Relaxed structures from a DFT study of these cases:
- an O vacancy with 2 N in place of 2 O beside it near the interface of amorphous HfO2 on amorphous In2O3
- an O vacancy near the interface of amorphous HfO2 on amorphous In2O3

They can include metastable forms and reference structures, such as a clean host or a free molecule. Learned potentials proposed many of the starting structures, and made any amorphous part.

A periodic cell (Hf40In52N2O155, charge +5, net moment 1 μB), relaxed in r2SCAN:
249
Lattice="11 0 0 0 11 0 0 0 26.2338" pbc="T T T"
O 9.511 7.003 0.047
O 10.979 9.431 0.07
Hf 5.511 5.56 0.232
O 5.72 9.537 0.281
O 7.706 0.398 0.401
In 1.814 5.508 0.423
O 10.895 4.53 0.529
In 9.782 0.072 0.552
O 1.155 0.85 0.7
O 3.772 6.411 0.669
O 2.542 3.575 1.145
O 2.635 9.51 1.23
In 5.819 0.419 1.351
In 0.502 2.759 1.372
O 6.373 7.308 1.433
In 4.32 8.309 1.357
O 8.746 9.124 1.441
In 10.647 7.965 1.567
O 3.87 1.28 1.655
O 9.726 1.678 1.962
In 8.162 3.247 2.093
O 5.716 4.722 2.055
O 1.085 6.497 2.313
O 6.461 2.11 2.407
In 2.169 0.143 2.508
In 4.338 3.212 2.489
O 8.463 5.221 2.809
In 7.858 9.484 3.19
O 5.961 10.378 3.237
In 6.586 6.246 3.273
O 0.048 3.474 3.388
O 4.416 7.519 3.395
O 0.207 10.55 3.364
In 10.415 5.534 3.521
O 10.178 7.842 3.749
In 2.599 6.508 3.852
In 10.201 1.344 4.1
O 3.413 4.555 4.063
O 1.847 1.611 4.214
O 8.454 2.611 4.234
O 3.056 10.202 4.244
O 4.758 2.326 4.332
In 6.667 1.301 4.43
O 7.156 7.972 4.392
O 8.397 10.89 4.63
In 4.856 9.162 4.706
In 1.628 3.563 4.777
In 0.716 9.131 4.755
O 0.983 5.539 5.054
In 3.535 0.967 5.303
O 6.46 5.363 5.281
O 2.203 7.88 5.388
In 8.919 7.649 5.544
O 9.409 5.663 5.555
In 4.849 3.993 5.652
In 8.139 4.006 5.729
O 5.384 0.062 5.965
O 6.599 2.72 6.25
O 10.293 1.031 6.307
O 10.346 9.044 6.463
O 4.801 8.3 6.646
In 8.852 10.587 6.669
N 2.166 0.03 6.935
O 1.167 3.378 6.858
O 3.873 2.495 6.953
In 10.958 5.244 6.98
O 4.249 5.442 7.101
In 6.062 6.571 7.088
In 2.966 7.199 7.236
O 7.686 7.991 7.174
O 9.398 3.659 7.378
N 1.247 10.827 7.496
In 5.707 1.513 7.657
In 10.82 2.166 7.978
O 7.344 10.968 8.047
O 1.771 5.623 8.154
In 5.661 9.539 8.236
In 2.813 3.726 8.301
O 10.279 6.705 8.509
O 2.153 8.575 8.466
O 7.268 5.292 8.555
In 0.176 8.716 8.694
O 4.366 0.219 8.881
In 8.219 7.255 9.084
O 5.845 7.612 9.068
In 8.523 3.599 9.308
O 1.51 2.04 9.37
O 6.368 2.505 9.441
O 9.348 9.138 9.523
O 9.475 1.637 9.734
O 10.591 4.064 9.693
In 0.761 5.782 9.928
In 2.499 0.258 9.97
O 3.854 4.246 10.02
In 5.863 4.589 10.001
In 8.276 10.901 10.118
O 6.265 10.008 10.407
O 1.081 9.935 10.575
In 5.422 1.005 10.75
In 0.376 2.768 11.137
O 7.863 7.393 11.138
In 5.487 8.01 11.127
O 7.751 4.253 11.215
O 3.405 7.357 11.216
O 0.348 7.139 11.382
O 3.553 1.093 11.554
O 1.564 4.68 11.606
O 5.654 5.904 11.63
In 9.634 8.266 11.837
O 7.065 1.041 12.001
In 3.599 5.368 11.979
In 1.894 8.558 11.952
O 8.916 10.222 12.048
In 8.174 2.716 12.551
O 10.143 3.605 12.745
In 7.539 5.947 12.676
O 0.885 1.519 12.784
In 0.099 5.448 13.045
O 4.423 3.677 13.066
O 5.802 8.692 13.101
In 2.939 2.277 13.217
O 0.148 8.965 13.313
In 7.147 10.249 13.314
O 9.409 6.737 13.373
In 10.316 10.862 13.489
O 3.109 9.047 13.565
O 9.195 1.553 14.019
O 3.921 6.062 14.136
O 7.08 3.381 14.191
O 1.507 3.881 14.221
O 6.637 5.983 14.535
O 8.795 9.372 14.648
O 3.608 0.995 14.678
Hf 0.056 2.571 14.655
Hf 4.504 8.079 14.736
Hf 5.332 4.305 14.821
O 0.724 6.388 14.778
In 2.228 10.404 14.862
O 6.84 0.351 15.104
O 0.456 0.494 15.17
Hf 10.433 8.002 15.191
O 9.611 3.626 15.617
Hf 2.402 5.492 15.55
Hf 7.901 2.177 15.693
O 6.243 8.435 15.735
O 1.196 8.79 15.728
O 3.548 3.82 15.884
O 3.87 9.706 16.096
O 9.183 6.504 16.246
Hf 4.896 0.604 16.254
O 5.876 2.566 16.32
O 3.35 7.157 16.326
Hf 7.129 6.805 16.438
Hf 8.049 10.021 16.511
O 9.107 0.786 16.592
O 0.841 2.422 16.609
O 5.685 5.327 16.697
O 10.007 9.288 16.901
Hf 9.37 4.718 17.308
Hf 0.072 0.728 17.444
O 1.75 5.024 17.389
Hf 2.275 8.497 17.416
O 8.033 3.206 17.515
O 6.26 10.698 17.483
O 3.636 1.151 17.665
Hf 2.543 3.077 17.683
O 7.762 8.323 17.763
O 1.527 10.383 17.86
Hf 6.216 3.964 18.027
O 0.664 7.443 18.115
O 7.633 5.595 18.241
O 4.361 3.452 18.557
O 10.599 4.428 18.792
Hf 9.932 8.574 18.836
O 8.489 10.315 18.823
O 10.051 1.53 19.041
O 1.465 1.633 18.953
Hf 6.561 9.64 19.148
O 3.119 8.977 19.263
Hf 2.906 0.111 19.41
Hf 1.22 5.784 19.372
O 5.807 7.808 19.427
O 3.175 6.166 19.617
O 2.103 3.841 19.665
O 9.068 7.13 19.903
O 4.944 10.68 19.904
Hf 0.21 2.895 20.145
O 6.114 4.444 20.09
Hf 7.131 6.378 20.208
O 10.549 9.857 20.222
Hf 8.916 0.574 20.435
Hf 4.069 3.658 20.544
Hf 4.026 7.59 20.549
O 7.178 1.756 20.573
O 0.555 7.364 20.636
O 3.656 1.673 20.789
O 7.183 10.219 21.059
O 0.274 4.874 21.199
O 1.93 10.719 21.235
O 9.555 2.476 21.326
O 8.36 5.136 21.345
Hf 5.602 0.734 21.531
O 5.48 6.574 21.596
Hf 0.881 9.04 21.711
Hf 7.441 3.424 21.825
Hf 9.912 6.474 21.799
O 1.066 2.43 22.029
O 7.727 7.664 21.953
O 3.209 4.681 22.058
O 2.825 7.976 22.111
O 5.358 2.808 22.158
O 9.357 0.089 22.37
O 10.052 8.472 22.565
O 4.253 10.843 22.743
Hf 2.462 1.007 22.849
Hf 8.094 9.528 22.889
Hf 1.293 4.401 23.034
Hf 10.244 1.773 23.299
O 6.492 4.642 23.312
O 0.627 6.408 23.261
O 8.192 2.598 23.445
Hf 6.622 6.65 23.373
O 6.758 0.185 23.49
Hf 4.458 4.288 23.668
O 9.099 6.292 23.767
O 1.206 8.967 23.831
O 0.834 0.548 23.871
O 2.975 2.753 23.874
O 10.704 3.691 24.025
Hf 2.686 7.252 24.053
O 6.439 8.665 24.119
O 4.675 6.321 24.173
O 2.488 5.175 24.551
Hf 10.509 7.826 24.591
Hf 5.083 10.333 24.553
O 8.849 9.122 24.773
O 3.174 0.34 24.925
O 3.572 8.834 24.976
O 9.485 1.237 25.087
Hf 7.481 1.754 25.133
In 9.347 4.873 25.36
O 7.043 6.411 25.428
O 5.478 1.179 25.525
O 4.85 3.857 25.638
Hf 1.843 9.973 25.572
O 1.296 7.331 25.686
In 3.444 2.167 25.931
Hf 7.504 8.284 26.125
O 7.924 3.52 26.191

A periodic cell (Hf40In52N2O155, charge +6), relaxed in r2SCAN:
249
Lattice="11 0 0 0 11 0 0 0 26.2338" pbc="T T T"
O 9.49 6.997 0.057
O 10.971 9.425 0.063
Hf 5.505 5.539 0.226
O 5.731 9.542 0.306
In 1.806 5.469 0.42
O 7.707 0.447 0.466
O 10.874 4.51 0.543
In 9.772 0.054 0.58
O 3.756 6.393 0.626
O 1.143 0.843 0.706
O 2.534 3.55 1.156
O 2.601 9.505 1.239
In 4.286 8.296 1.293
In 5.81 0.419 1.382
In 0.485 2.742 1.396
O 6.349 7.274 1.402
O 8.729 9.126 1.448
In 10.67 7.952 1.541
O 3.856 1.264 1.673
O 9.734 1.632 2.024
In 8.172 3.184 2.123
O 5.664 4.712 2.06
O 1.111 6.467 2.29
In 2.143 0.141 2.516
O 6.441 2.103 2.473
In 4.333 3.18 2.52
O 8.427 5.157 2.849
In 6.566 6.225 3.248
In 7.854 9.524 3.201
O 4.393 7.517 3.346
O 5.946 10.399 3.292
O 0.185 10.512 3.35
O 0.03 3.493 3.379
In 10.408 5.526 3.481
O 10.193 7.777 3.662
In 2.601 6.483 3.83
O 3.391 4.53 4.079
In 10.162 1.246 4.181
O 1.757 1.592 4.285
O 8.459 2.551 4.283
O 7.15 7.948 4.319
O 3.018 10.22 4.253
O 4.718 2.29 4.377
In 6.653 1.265 4.498
In 0.725 9.075 4.709
In 4.792 9.147 4.667
In 1.581 3.571 4.781
O 8.368 10.821 4.75
O 0.967 5.562 5.049
O 6.426 5.376 5.288
In 3.477 0.966 5.356
In 8.905 7.641 5.449
O 2.248 7.874 5.356
O 9.389 5.657 5.534
In 4.817 4.004 5.661
In 8.125 4.013 5.707
O 5.303 0.045 6.053
O 6.567 2.759 6.246
O 10.348 8.953 6.293
O 10.215 0.976 6.4
O 4.769 8.298 6.603
N 2.043 0.068 6.936
O 1.121 3.446 6.869
In 8.894 10.405 6.861
O 3.834 2.546 6.991
In 10.931 5.327 6.97
O 4.208 5.468 7.126
In 6.036 6.605 7.066
O 7.658 8.057 7.072
In 2.925 7.248 7.25
O 9.361 3.702 7.404
N 1.14 10.77 7.481
In 5.687 1.585 7.674
In 10.779 2.208 7.948
O 7.268 0.073 8.046
In 5.62 9.626 8.116
O 1.705 5.705 8.195
In 2.773 3.832 8.291
O 10.217 6.759 8.484
O 2.2 8.686 8.466
O 7.22 5.359 8.561
O 4.375 0.285 8.884
In 8.22 7.382 8.99
O 5.878 7.731 9.009
In 0.257 8.764 8.968
O 9.317 9.491 8.965
In 8.493 3.694 9.32
O 1.457 2.108 9.353
O 6.344 2.569 9.461
O 9.472 1.708 9.825
O 10.549 4.101 9.771
In 2.542 0.383 9.914
O 3.781 4.318 10.044
In 5.799 4.627 9.976
In 0.649 5.822 9.976
In 8.251 10.945 10.103
O 6.257 10.057 10.405
O 1.114 10.15 10.617
In 5.442 1.036 10.763
O 0.304 7.634 10.872
In 0.209 2.602 11.086
O 7.939 7.459 11.053
In 5.48 8.106 11.067
O 7.699 4.255 11.232
O 3.423 7.474 11.191
O 3.575 1.173 11.536
O 5.643 5.998 11.557
O 1.508 5.025 11.712
In 1.923 8.676 11.915
O 7.125 1.02 11.969
In 3.586 5.486 11.992
In 9.644 8.185 11.99
O 8.978 10.166 11.977
In 8.17 2.708 12.56
In 7.5 5.966 12.592
O 10.143 3.497 12.728
O 0.895 1.482 12.776
O 4.414 3.744 13.036
O 5.851 8.688 13.072
In 2.954 2.308 13.217
In 0.09 5.266 13.241
O 9.441 6.569 13.292
O 0.197 8.885 13.335
In 7.197 10.239 13.299
In 10.361 10.815 13.451
O 3.143 9.095 13.551
O 9.2 1.482 14.013
O 3.934 6.107 14.128
O 7.066 3.312 14.194
O 1.501 3.82 14.236
O 6.674 5.946 14.488
O 8.86 9.325 14.628
O 3.642 1.021 14.676
Hf 0.061 2.471 14.677
Hf 4.532 8.1 14.718
Hf 5.358 4.291 14.803
O 0.732 6.352 14.873
In 2.28 10.422 14.888
O 6.868 0.312 15.094
O 0.465 0.426 15.163
Hf 10.512 8.008 15.279
O 9.632 3.594 15.59
Hf 2.457 5.5 15.587
Hf 7.919 2.136 15.698
O 6.288 8.418 15.687
O 1.271 8.786 15.745
O 3.573 3.815 15.864
O 3.916 9.701 16.098
O 9.21 6.485 16.229
Hf 4.926 0.6 16.265
O 5.899 2.535 16.333
O 3.411 7.15 16.346
Hf 7.161 6.785 16.412
Hf 8.069 9.985 16.509
O 9.132 0.754 16.596
O 0.857 2.36 16.611
O 5.722 5.303 16.666
O 10.044 9.274 16.932
Hf 9.389 4.693 17.295
O 1.785 4.995 17.399
Hf 2.332 8.478 17.45
Hf 0.082 0.685 17.482
O 8.057 3.184 17.505
O 6.301 10.69 17.479
O 3.649 1.131 17.666
Hf 2.557 3.045 17.693
O 7.76 8.3 17.737
O 1.553 10.352 17.884
Hf 6.238 3.947 18.019
O 0.701 7.419 18.088
O 7.656 5.577 18.227
O 4.375 3.446 18.546
O 10.617 4.407 18.777
O 8.521 10.273 18.837
Hf 9.992 8.554 18.885
O 1.478 1.612 18.964
O 10.061 1.512 19.053
Hf 6.584 9.623 19.153
O 3.155 8.968 19.286
Hf 2.929 0.097 19.432
Hf 1.236 5.761 19.369
O 5.822 7.799 19.443
O 3.183 6.166 19.606
O 2.119 3.82 19.666
O 9.064 7.131 19.909
O 4.972 10.681 19.897
O 6.134 4.423 20.078
Hf 0.219 2.878 20.156
Hf 7.141 6.358 20.208
O 10.58 9.865 20.245
Hf 8.927 0.554 20.452
Hf 4.09 3.639 20.542
O 7.195 1.739 20.585
O 0.537 7.376 20.596
Hf 4.043 7.565 20.57
O 3.668 1.657 20.793
O 7.197 10.204 21.066
O 0.286 4.867 21.188
O 9.567 2.461 21.339
O 8.376 5.121 21.344
O 1.951 10.697 21.251
Hf 5.618 0.718 21.54
O 5.49 6.536 21.594
Hf 0.902 9.021 21.73
Hf 7.461 3.407 21.835
Hf 9.918 6.462 21.802
O 1.074 2.412 22.034
O 3.219 4.66 22.047
O 7.73 7.646 21.965
O 2.83 7.952 22.123
O 5.373 2.794 22.155
O 9.36 0.076 22.387
O 10.06 8.46 22.567
O 4.264 10.829 22.754
Hf 2.475 0.997 22.86
Hf 8.097 9.513 22.903
Hf 1.301 4.388 23.032
O 0.644 6.405 23.237
Hf 10.249 1.758 23.32
O 6.501 4.625 23.312
Hf 6.623 6.633 23.38
O 6.764 0.166 23.505
O 8.206 2.592 23.465
Hf 4.466 4.272 23.662
O 9.121 6.275 23.772
O 1.215 8.952 23.845
O 0.847 0.533 23.89
O 2.982 2.743 23.872
O 10.715 3.68 24.03
Hf 2.684 7.237 24.077
O 6.436 8.642 24.141
O 4.678 6.306 24.169
O 2.489 5.159 24.547
Hf 10.505 7.811 24.592
Hf 5.092 10.323 24.571
O 8.847 9.107 24.78
O 3.186 0.337 24.933
O 3.566 8.823 25.016
O 9.485 1.212 25.104
Hf 7.484 1.747 25.154
In 9.334 4.855 25.369
O 7.058 6.366 25.424
O 5.484 1.165 25.544
O 4.853 3.833 25.629
Hf 1.829 9.992 25.571
O 1.265 7.29 25.691
In 3.448 2.164 25.939
Hf 7.512 8.244 26.137
O 7.926 3.499 26.222

A periodic cell (Hf40In52N2O155, charge +5, net moment 1 μB), relaxed in r2SCAN:
249
Lattice="11 0 0 0 11 0 0 0 26.2338" pbc="T T T"
O 7.94 3.542 0.024
O 9.506 7.088 0.116
O 10.992 9.481 0.08
Hf 5.47 5.548 0.239
O 5.78 9.57 0.301
In 9.702 0.06 0.534
O 10.886 4.552 0.514
In 1.781 5.559 0.467
O 7.696 0.73 0.608
O 3.751 6.471 0.577
O 1.224 0.895 0.67
O 2.531 3.611 1.157
O 2.672 9.55 1.206
In 5.785 0.438 1.407
In 0.496 2.767 1.359
In 4.334 8.321 1.358
O 8.664 9.275 1.396
O 6.388 7.304 1.477
O 3.831 1.278 1.671
In 10.648 8.163 1.691
O 9.844 1.542 2.057
In 8.176 2.987 2.136
O 5.525 4.755 2.074
O 1.027 6.606 2.335
In 2.128 0.125 2.503
O 6.328 2.137 2.583
In 4.268 3.179 2.57
O 8.288 4.922 3.007
O 0.01 3.606 3.245
In 7.792 9.298 3.208
In 6.53 6.152 3.294
O 0.218 10.187 3.297
O 5.928 10.335 3.266
In 10.281 5.556 3.431
O 4.271 7.535 3.375
O 9.645 7.65 3.503
In 2.489 6.504 3.909
O 3.294 4.527 4.122
In 10.147 1.007 4.178
O 1.511 1.481 4.273
O 8.466 2.325 4.282
O 2.993 10.208 4.286
O 4.492 2.203 4.418
In 6.544 1.154 4.518
O 6.938 7.887 4.453
In 1.468 3.535 4.709
In 4.807 9.111 4.724
O 8.353 10.623 4.746
O 0.843 5.548 5.021
In 1.027 9.389 5.042
O 6.351 5.286 5.301
In 3.299 0.924 5.523
In 8.887 7.614 5.478
O 2.232 7.81 5.519
In 8.095 3.914 5.57
O 9.291 5.615 5.561
In 4.735 3.937 5.676
O 5.243 0.002 6.025
O 6.51 2.679 6.17
O 10.407 8.878 6.348
O 10.226 0.811 6.38
O 4.751 8.27 6.683
O 1.097 3.37 6.805
N 1.784 10.808 6.82
In 10.86 5.218 6.948
In 8.817 10.337 6.854
In 6.038 6.559 7.04
O 3.803 2.501 7.064
O 7.646 8.064 7.092
O 4.21 5.411 7.178
O 9.327 3.571 7.314
In 2.964 7.184 7.375
In 5.659 1.537 7.668
In 10.774 2.093 7.89
N 1.439 10.719 7.923
O 7.219 0.053 8.036
O 1.645 5.642 8.161
In 5.609 9.571 8.203
In 2.731 3.808 8.315
O 10.135 6.733 8.382
O 7.209 5.319 8.54
In 0.125 8.671 8.554
O 2.131 8.486 8.702
O 4.352 0.233 8.91
O 9.27 9.49 8.924
In 8.158 7.326 9.012
O 5.87 7.647 9.046
In 8.469 3.631 9.243
O 1.442 2.24 9.351
O 6.322 2.539 9.432
O 9.481 1.712 9.739
O 10.46 4.262 9.698
In 2.454 0.452 9.925
In 0.618 5.958 9.926
In 5.795 4.597 9.977
O 3.767 4.34 10.058
In 8.264 10.957 10.082
O 6.282 9.995 10.373
In 5.448 0.965 10.742
O 0.267 7.79 10.73
In 0.345 2.984 11.057
O 7.93 7.444 11.072
In 5.547 8.072 11.136
O 1.152 10.397 11.131
O 7.692 4.197 11.184
O 3.463 7.437 11.212
O 3.604 1.23 11.49
O 5.67 5.96 11.583
O 1.443 5.034 11.657
O 7.156 0.967 11.916
In 1.94 8.615 11.888
O 9.067 10.179 11.941
In 3.592 5.463 11.986
In 9.656 8.174 11.977
In 8.213 2.655 12.504
O 1.017 1.782 12.645
In 7.546 5.874 12.581
O 10.118 3.572 12.713
In 10.83 10.948 12.839
O 4.452 3.761 13.032
O 5.91 8.743 13.117
In 3.034 2.31 13.213
In 0.094 5.288 13.31
O 9.444 6.545 13.253
O 0.177 8.852 13.333
In 7.37 10.237 13.342
O 3.164 9.031 13.548
O 9.284 1.428 13.892
O 7.111 3.334 14.137
O 3.968 6.088 14.135
O 1.498 3.879 14.274
O 6.72 5.957 14.486
O 3.734 1.012 14.642
Hf 0.077 2.43 14.607
Hf 4.565 8.082 14.722
O 8.759 9.15 14.734
O 0.556 0.405 14.807
Hf 5.395 4.305 14.802
O 0.777 6.432 14.868
In 2.351 10.412 14.856
O 6.932 0.334 15.1
Hf 10.543 8.095 15.259
Hf 7.971 2.16 15.635
O 9.683 3.581 15.574
Hf 2.465 5.5 15.579
O 6.24 8.393 15.788
O 1.301 8.844 15.769
O 3.599 3.815 15.86
O 3.946 9.717 16.103
O 9.285 6.491 16.236
Hf 4.969 0.608 16.256
O 5.937 2.561 16.291
O 3.41 7.153 16.346
Hf 7.223 6.805 16.392
O 9.205 0.8 16.543
O 0.912 2.223 16.542
Hf 8.127 10.024 16.516
O 5.761 5.325 16.656
O 10.128 9.405 16.962
Hf 9.431 4.696 17.27
O 1.766 4.971 17.381
Hf 0.079 0.656 17.52
O 8.078 3.198 17.461
Hf 2.359 8.492 17.451
O 6.336 10.699 17.474
O 3.69 1.145 17.659
Hf 2.571 3.036 17.666
O 7.87 8.32 17.744
O 1.602 10.371 17.909
Hf 6.264 3.961 17.997
O 0.718 7.441 18.106
O 7.692 5.587 18.217
O 4.388 3.468 18.527
O 10.63 4.408 18.781
O 8.532 10.323 18.841
Hf 9.994 8.566 18.868
O 1.497 1.63 18.963
O 10.087 1.519 19.066
Hf 6.608 9.643 19.15
O 3.196 8.98 19.293
Hf 2.956 0.113 19.426
Hf 1.242 5.774 19.373
O 5.857 7.813 19.437
O 3.193 6.18 19.6
O 2.134 3.835 19.657
O 9.094 7.134 19.919
O 5.002 10.707 19.888
O 6.159 4.435 20.063
Hf 0.244 2.896 20.162
Hf 7.17 6.369 20.195
O 10.584 9.866 20.241
Hf 8.934 0.576 20.464
Hf 4.098 3.66 20.525
O 7.207 1.759 20.586
O 0.56 7.38 20.623
Hf 4.064 7.572 20.568
O 3.683 1.679 20.785
O 7.213 10.221 21.07
O 0.3 4.884 21.193
O 1.961 10.716 21.248
O 9.575 2.483 21.34
O 8.382 5.149 21.375
Hf 5.628 0.737 21.54
O 5.519 6.546 21.588
Hf 0.914 9.038 21.732
Hf 7.462 3.431 21.83
Hf 9.93 6.492 21.826
O 1.082 2.433 22.038
O 3.223 4.672 22.04
O 7.752 7.666 21.968
O 2.846 7.96 22.12
O 5.38 2.814 22.151
O 9.371 0.097 22.39
O 10.072 8.487 22.59
O 4.276 10.847 22.742
Hf 2.478 1.015 22.861
Hf 8.109 9.531 22.911
Hf 1.304 4.412 23.05
Hf 10.245 1.788 23.32
O 6.505 4.633 23.322
O 0.627 6.42 23.264
Hf 6.647 6.639 23.381
O 6.771 0.181 23.509
O 8.206 2.632 23.465
Hf 4.464 4.294 23.657
O 9.101 6.327 23.81
O 1.229 8.986 23.841
O 0.843 0.571 23.895
O 2.975 2.769 23.878
O 10.709 3.702 24.032
Hf 2.708 7.262 24.085
O 6.467 8.641 24.145
O 4.691 6.321 24.154
O 2.495 5.188 24.555
Hf 10.521 7.855 24.636
Hf 5.1 10.34 24.569
O 8.858 9.172 24.806
O 3.195 0.362 24.904
O 3.597 8.858 24.982
O 9.431 1.219 25.084
Hf 7.446 1.828 25.159
In 9.324 4.909 25.395
O 5.477 1.176 25.546
O 7.046 6.36 25.456
O 4.864 3.842 25.622
Hf 1.854 10.017 25.57
O 1.299 7.351 25.681
In 3.416 2.183 25.95
Hf 7.534 8.238 26.134

A periodic cell (Hf40In52N2O155, charge +6), relaxed in r2SCAN:
249
Lattice="11 0 0 0 11 0 0 0 26.2338" pbc="T T T"
O 9.491 7.004 0.07
O 10.974 9.425 0.075
Hf 5.486 5.548 0.22
O 5.734 9.547 0.313
In 1.794 5.481 0.427
O 7.71 0.461 0.49
O 10.869 4.52 0.544
In 9.776 0.059 0.595
O 3.741 6.407 0.628
O 1.115 0.849 0.712
O 2.518 3.556 1.155
O 2.598 9.508 1.232
In 4.283 8.303 1.308
In 5.8 0.424 1.384
In 0.47 2.753 1.403
O 6.331 7.282 1.413
O 8.72 9.129 1.464
In 10.648 7.974 1.568
O 3.838 1.264 1.662
O 9.725 1.637 2.042
In 8.153 3.175 2.131
O 5.627 4.72 2.058
O 1.076 6.491 2.308
In 2.12 0.14 2.499
O 6.407 2.114 2.485
In 4.302 3.184 2.515
O 8.388 5.153 2.855
In 7.824 9.505 3.212
In 6.529 6.221 3.255
O 5.924 10.4 3.304
O 10.992 3.519 3.376
O 4.359 7.528 3.373
O 0.153 10.505 3.352
In 10.364 5.543 3.494
O 10.153 7.8 3.715
In 2.561 6.5 3.856
O 3.349 4.538 4.078
In 10.147 1.249 4.193
O 2.982 10.222 4.235
O 1.697 1.605 4.26
O 8.422 2.526 4.295
O 7.118 7.936 4.338
O 4.644 2.268 4.369
In 6.594 1.258 4.499
In 0.702 9.111 4.741
In 4.752 9.161 4.697
In 1.54 3.584 4.777
O 8.328 10.804 4.769
O 0.924 5.57 5.066
O 6.364 5.357 5.292
In 3.382 0.964 5.363
O 2.205 7.889 5.39
O 9.332 5.636 5.528
In 8.865 7.625 5.488
In 4.759 3.979 5.654
In 8.06 3.993 5.706
O 5.189 0.029 6.06
O 6.498 2.726 6.245
O 10.232 0.926 6.411
O 10.34 8.939 6.376
O 4.704 8.296 6.647
N 1.573 10.868 6.685
O 1.076 3.424 6.869
In 8.813 10.446 6.857
O 3.751 2.518 6.985
In 10.858 5.252 6.968
O 4.129 5.446 7.117
In 5.962 6.58 7.068
O 7.588 8.025 7.082
In 2.876 7.26 7.279
O 9.313 3.65 7.375
In 5.591 1.561 7.686
N 1.749 10.877 7.773
O 7.175 0.076 8.028
In 10.748 2.168 7.976
O 1.628 5.733 8.179
In 5.563 9.607 8.187
In 2.727 3.859 8.282
O 10.071 6.712 8.406
O 2.043 8.667 8.518
O 7.146 5.317 8.551
In 0.042 8.624 8.571
O 9.238 9.531 8.9
O 4.296 0.267 8.956
In 8.085 7.326 9.008
O 5.806 7.683 9.037
In 8.442 3.65 9.293
O 1.451 2.214 9.383
O 6.277 2.546 9.456
O 9.421 1.718 9.732
O 10.487 4.212 9.706
O 3.722 4.353 10.046
In 5.756 4.584 10.011
In 0.591 5.936 9.96
In 2.471 0.495 10.07
In 8.232 10.961 10.093
O 6.248 10.014 10.366
O 0.261 7.796 10.704
In 5.448 0.988 10.78
In 0.407 3.003 11.112
O 7.909 7.46 11.06
In 5.497 8.101 11.131
O 1.125 10.383 11.127
O 7.667 4.207 11.21
O 3.41 7.449 11.17
O 3.634 1.258 11.595
O 5.638 5.99 11.568
O 1.423 5.037 11.692
O 7.167 0.965 11.93
In 1.915 8.61 11.931
O 9.059 10.167 11.938
In 3.571 5.487 12.001
In 9.647 8.166 11.969
In 8.217 2.656 12.521
In 7.508 5.906 12.579
O 1.036 1.754 12.672
O 10.122 3.553 12.719
In 10.806 10.94 12.863
O 4.469 3.786 13.022
O 5.911 8.733 13.111
O 9.423 6.535 13.231
In 3.038 2.359 13.306
O 0.173 8.833 13.327
In 0.057 5.271 13.357
In 7.372 10.224 13.357
O 3.178 9.044 13.547
O 9.288 1.412 13.899
O 3.941 6.107 14.122
O 7.118 3.324 14.154
O 1.498 3.859 14.282
O 6.696 5.962 14.483
Hf 0.076 2.403 14.629
O 3.732 1.01 14.681
Hf 4.569 8.082 14.733
O 8.775 9.15 14.736
O 0.545 0.377 14.826
Hf 5.407 4.298 14.808
O 0.771 6.416 14.886
In 2.358 10.412 14.871
O 6.936 0.322 15.112
Hf 10.546 8.091 15.278
O 9.688 3.573 15.576
Hf 2.472 5.494 15.587
Hf 7.972 2.145 15.65
O 3.605 3.803 15.838
O 6.258 8.393 15.781
O 1.315 8.826 15.762
O 3.955 9.702 16.11
O 9.28 6.479 16.23
Hf 4.98 0.593 16.277
O 5.943 2.546 16.304
Hf 7.225 6.798 16.401
O 3.428 7.137 16.357
O 9.211 0.786 16.549
O 0.919 2.201 16.548
Hf 8.131 10.01 16.527
O 5.769 5.311 16.658
O 10.136 9.389 16.97
Hf 9.432 4.685 17.276
O 1.782 4.949 17.384
Hf 0.082 0.632 17.53
O 8.086 3.183 17.469
Hf 2.365 8.476 17.453
O 6.347 10.684 17.491
O 3.7 1.129 17.678
Hf 2.575 3.01 17.676
O 7.872 8.304 17.747
O 1.614 10.354 17.903
Hf 6.27 3.946 18.003
O 0.724 7.417 18.09
O 7.695 5.573 18.221
O 4.39 3.461 18.522
O 10.638 4.387 18.777
O 8.543 10.299 18.849
Hf 10.008 8.543 18.879
O 1.5 1.607 18.967
O 10.088 1.5 19.07
Hf 6.617 9.619 19.161
O 3.192 8.956 19.298
Hf 2.962 0.089 19.433
Hf 1.254 5.749 19.363
O 5.86 7.789 19.44
O 3.203 6.152 19.602
O 2.14 3.808 19.66
O 9.089 7.12 19.923
O 5.004 10.675 19.901
O 6.16 4.414 20.066
Hf 0.246 2.872 20.163
Hf 7.168 6.345 20.201
O 10.603 9.851 20.239
Hf 8.939 0.556 20.472
Hf 4.107 3.643 20.525
O 7.213 1.738 20.595
O 0.563 7.36 20.601
Hf 4.068 7.55 20.568
O 3.697 1.659 20.786
O 7.219 10.204 21.076
O 0.308 4.857 21.187
O 9.585 2.457 21.348
O 1.972 10.692 21.255
O 8.392 5.118 21.36
Hf 5.633 0.72 21.543
O 5.513 6.517 21.594
Hf 0.92 9.011 21.724
Hf 7.476 3.405 21.844
Hf 9.94 6.455 21.806
O 1.09 2.403 22.042
O 3.235 4.651 22.044
O 7.741 7.648 21.971
O 2.853 7.94 22.123
O 5.389 2.798 22.156
O 9.381 0.068 22.398
O 10.076 8.453 22.57
O 4.279 10.834 22.759
Hf 2.485 0.99 22.863
Hf 8.11 9.508 22.911
Hf 1.316 4.382 23.037
O 0.652 6.397 23.242
Hf 10.262 1.754 23.331
O 6.521 4.618 23.327
Hf 6.643 6.626 23.382
O 6.779 0.161 23.517
O 8.22 2.587 23.472
Hf 4.481 4.266 23.655
O 9.126 6.275 23.782
O 1.225 8.946 23.841
O 0.861 0.527 23.903
O 2.994 2.74 23.872
O 10.728 3.676 24.035
Hf 2.697 7.232 24.078
O 4.693 6.298 24.179
O 6.446 8.634 24.151
O 2.499 5.157 24.55
Hf 10.512 7.806 24.599
Hf 5.099 10.32 24.577
O 8.854 9.104 24.79
O 3.191 0.334 24.941
O 3.573 8.822 25.013
O 9.49 1.201 25.11
Hf 7.49 1.738 25.158
In 9.329 4.852 25.372
O 7.062 6.362 25.438
O 5.489 1.165 25.545
O 4.852 3.834 25.631
Hf 1.829 9.987 25.56
O 1.272 7.294 25.687
In 3.448 2.17 25.935
Hf 7.515 8.239 26.14
O 7.932 3.49 26.228
